Simulation summary

At the DFT (r2SCAN) level, TbYSb₂ (space group No. 123) shows a volume of 30.0 Å3/atom. At the DFT (r2SCAN) level, KZnZrF7 (space group Cmcm) shows a volume of 14.1 Å3/atom.